Computed values

RPBE on rescaled r2SCAN geometries predicts that an isolated 0.68 nm thick (112) slab of NbAs (I4₁md, No. 109) (6 atomic layers, unlike faces with the top one Nb-terminated, with 3.2 H atoms/nm² adsorbed in an ordered layer on the top face) (remark: not checked against measurements) has an adsorption energy per H atom relative to ½ H₂ (negative = bound, no ZPE) of -0.74 eV.